Computed values

Calculations on WNb₂Zr₃N₆ (#156) with AM05 yield a DOS within ~0.4 eV of EF of 0.353 states/eV per atom.
With PBEsol+DMFT, we obtain for Rh₂LaSi₂N (#139) a largest long-lived d-shell local moment in the paramagnetic state of 0.055 μ_B, a largest unscreened (instantaneous) d-shell local moment of 1.157 μ_B and a quasiparticle mass renormalization of 1.033.
With r²SCAN, we obtain for GaPSSe₃ (#1) ((001)-plane biaxial strain: +1.5%) a lowest optical phonon frequency at Γ (imaginary shown as negative) of 59.69 cm⁻¹, an average high-frequency dielectric constant of 5.960 and a polarization-averaged long-wavelength refractive index of 2.441.
Calculations on hexagonal close-packed Ir ((112̄0)-plane biaxial strain: +3.6%) with PBEsol+SOC yield a DOS within ~0.2 eV of EF of 1.254 states/eV per atom, a mean magnitude of the group velocity on the Fermi surface of 4.622 10⁵ m/s, a strain energy of 75.91 meV per atom and an average in-plane stress (σxx + σyy)/2 (tensile > 0) of 22.56 GPa.
With HSEsol, we obtain for RhIrW₂ (#123) an elastic constant C13 of 236.8 GPa, an elastic constant C33 of 643.3 GPa, an elastic constant C44 of 251.4 GPa, a Poisson's ratio (Hill) of 0.260, a polycrystalline longitudinal sound velocity of 5.837 km/s and an aggregate shear-wave velocity VS of 3.325 km/s.
Calculations on NiMo₃ (#223) with HSE06 yield a DOS within ~0.2 eV of EF of 0.759 states/eV per atom, an arithmetic mean of the Voigt and Reuss shear moduli of 114.4 GPa, a Hill Young's modulus EH of 301.4 GPa, an elastic constant C11 of 524.5 GPa, an elastic constant C12 of 151.6 GPa and an elastic constant C44 of 81.54 GPa.
Calculations on Sr2Hf3O8 (C2/m) with SOGGA yield an average high-frequency dielectric constant of 3.797 and a polarization-averaged long-wavelength refractive index of 1.948.
Calculations on SnSi₅Ge₄ (#44) with WC yield a theoretical E_gap of 0.29 eV.
With HSE06, we obtain for InAlZnO₄ (#74) (remark: doubtful: it includes the strain energy of another functional's geometry) an alloy formation enthalpy from the Fd3̄m parent compounds ZnAl₂O₄ and ZnIn₂O₄ of 70.10 meV per atom.
Calculations on ScPdAs (F-43m) with r²SCAN yield an atomic volume of 18.9 Å^3/atom.
With vdW-DF2, we obtain for Mg₂Si (#225) a theoretical minimum direct band gap of 1.822 eV. Experiment gives it a smallest direct gap of 2.17 eV.
With GGA-PBEsol, we obtain for AuRb₄I₂Cl (#10) an average high-frequency dielectric constant of 2.996 and a polarization-averaged long-wavelength refractive index of 1.731.